Calculated properties

Crystal & Space group & Functional & Result \\
\hline
AuPtNb$_6$ & No. 200 & GGA-PBEsol & bulk modulus 214 GPa \\
W2Au3Zn & P4/mmm & r²SCAN & density 17.68 g/cm³; mean distance to the nearest neighbour 2.779 Å; lattice constant a 2.779 Å; lattice constant c 12.45 Å; mean distance from the Au site to its 12 nearest neighbours 2.832 Å \\
Sc2ZnSnO6 & R3 & r²SCAN & lattice constant a 5.305 Å; lattice constant c 14.27 Å; density 5.300 g/cm³; mean distance to the nearest neighbour 2.035 Å; shortest distance from Sn to its first shell of neighbours 2.029 Å; longest distance from Sn to its first shell of neighbours 2.134 Å \\
Pt3Au6ZnHg2 & Cmm2 & HSE06 & density of states within about 0.4 eV of the Fermi level 0.251 states/eV per atom \\